Simulation summary

r²SCAN+rVV10 run on a single Cu adatom at an A step (with a square microfacet), with Sb in every second site of its edge, of Cu(111) (remark: this method missed its lab check on barriers; the adatom is metastable, as it's lower once it enters or rearranges the surface; the added element's arrangement is assumed) finished: migration barrier on the upper terrace, by hopping = 0.100 eV, edge-diffusion activation barrier at the lower step edge (hop mechanism) = 0.239 eV, step-down diffusion barrier via the hopping mechanism, relative to the upper-edge site = 0.960 eV, excess energy of the hop-down transition state over the terrace-hop transition state = 0.861 eV, activation energy for step descent via the exchange mechanism, starting at the upper edge = 0.434 eV, ESB for descent by exchange (descent transition state relative to terrace transition state) = 0.334 eV
GGA-PBEsol run on single Ir adatom at a close-packed step of Mo(110) (remark: the same calculation in r2SCAN+rVV10 missed its lab check on barriers) finished: migration barrier on the upper terrace, by hopping = 0.862 eV, edge-diffusion activation barrier at the lower step edge (hop mechanism) = 0.672 eV, step-down diffusion barrier via the hopping mechanism, relative to the upper-edge site = 1.241 eV, excess energy of the hop-down transition state over the terrace-hop transition state = 0.628 eV, activation energy for step descent via the exchange mechanism, starting at the upper edge = 0.850 eV, ESB for descent by exchange (descent transition state relative to terrace transition state) = 0.236 eV